DFT results

DD-PBE0 on HSE06 geometries run on diamond cubic Si, substitutional In dopant next to a substitutional Ga dopant (In_Si–Ga_Si), charge -1, spin 1/2, about C3v symmetry, nucleus: Si with 3 Si at 2.34 to 2.35 Å and 1 Ga at 2.37 Å, 2.37 Å from the atom with the most spin, mean of 3 alike finished: Voronoi atomic spin population ρ = 0.028 electrons